Simulation summary

HSE06 on r²SCAN+rVV10 geometries predicts that a 5-layer stack of WSe2 in AbA BaB CbC BaB AbA stacking (sites lettered from the bottom, anions in capitals) (remark: not checked against measurements) has a conduction band edge Ec at 0.53 of the Γ–K distance from the zone center, relative to the vacuum level on the upper side of -3.623 eV, a contribution of layer 1 from the bottom to the conduction band minimum of 9 %, a contribution of layer 2 from the bottom to the conduction band minimum of 23 %, a contribution of layer 3 from the bottom to the conduction band minimum of 35 %, a contribution of layer 4 from the bottom to the conduction band minimum of 23 % and a contribution of layer 5 from the bottom to the conduction band minimum of 9 %. HSE06 on r²SCAN+rVV10 geometries gives a 5-layer stack of BN in Ab Bc Ca Ab Bc stacking (sites lettered from the bottom, anions in capitals) (remark: not checked against measurements) a M-valley conduction band edge Ec relative to the vacuum level on the upper side of -0.871 eV, a contribution of layer 1 from the bottom to the conduction band minimum of 2 %, a contribution of layer 2 from the bottom to the conduction band minimum of 8 %, a contribution of layer 3 from the bottom to the conduction band minimum of 24 %, a contribution of layer 4 from the bottom to the conduction band minimum of 38 % and a contribution of layer 5 from the bottom to the conduction band minimum of 28 %. rev-vdW-DF2 with spin-orbit coupling predicts that a 5-layer stack of MoS2 in AbA BcB CaC BcB AbA stacking (sites lettered from the bottom, anions in capitals) (remark: not checked against measurements) has a conduction band edge Ec at 0.56 of the Γ–K distance from the zone center, relative to the vacuum level on the upper side of -4.525 eV, a contribution of layer 1 from the bottom to the conduction band minimum of 15 %, a contribution of layer 2 from the bottom to the conduction band minimum of 24 %, a contribution of layer 3 from the bottom to the conduction band minimum of 22 %, a contribution of layer 4 from the bottom to the conduction band minimum of 24 % and a contribution of layer 5 from the bottom to the conduction band minimum of 15 %. r²SCAN+rVV10 gives a 5-layer stack of WS2 in AbA BcB CaC AbA BaB stacking (sites lettered from the bottom, anions in capitals) (remark: not checked against measurements) a conduction band minimum at K relative to the top vacuum level of -4.153 eV, a contribution of layer 1 from the bottom to the conduction band minimum of 100 %, a contribution of layer 2 from the bottom to the conduction band minimum of 0.00 %, a contribution of layer 3 from the bottom to the conduction band minimum of 0.00 %, a contribution of layer 4 from the bottom to the conduction band minimum of 0.00 % and a contribution of layer 5 from the bottom to the conduction band minimum of 0.00 %.